Computed values

formula, case, theory, remark, result
HCOOH* dissociation into HCO* and OH* on Ru(0001) with 5.9 preadsorbed CO per nm², periodic surface cell of 1.02 square nanometres, harmonic transition-state theory on RPBE//rev-vdW-DF2, any barrier to entering the layer is left out, "common logarithm of the reaction probability per surface collision from the gas phase at 300 °C, layer blocking not included -12.1"
(CH₃)₃CNH₂* → CH₃C(CH₂)(CH₃)NH₂* + H* on Mo(110) precovered with 1.7 C₆H₆/nm², periodic surface cell of 1.75 square nanometres, harmonic transition-state theory on optB88-vdW//rev-vdW-DF2, "the same calculation in rev-vdW-DF2 missed its lab check on clean surfaces' barriers; any barrier to entering the layer is left out; may be too fast, as any rise to the separated fragments isn't counted", "common logarithm of the reaction probability per surface collision from the gas phase at 300 °C, layer blocking not included 0.0"
reaction Rh(hfac)(CO)2* → Rh(CO)2* + hfac* on Rh(111) precovered with 23.5 B per nm², "1.57 nm² cell, hfac: hexafluoroacetylacetonate", harmonic transition-state theory on RPBE//rev-vdW-DF2, "the layer has a lower arrangement that the search missed; the saddle has no imaginary mode on a rigid slab; the surface itself rearranges; the search may have missed a lower arrangement of the layer; DFT didn't follow the whole path; an earlier saddle may be higher; may be too fast, as any rise to the separated fragments isn't counted", reactive sticking coefficient at 300 °C (log10) -5.3
formation of 2 O* from surface-bound O₂ on the (111) facet of Ir with 1.9 Cp rings per nm² already adsorbed, periodic surface cell of 1.61 square nanometres, harmonic transition-state theory on rev-vdW-DF2, this method missed its lab check on clean surfaces' barriers; the layer has a lower arrangement that the search missed; any barrier to entering the layer is left out, "common logarithm of the reaction probability per surface collision from the gas phase at 300 °C, layer blocking not included 0.0"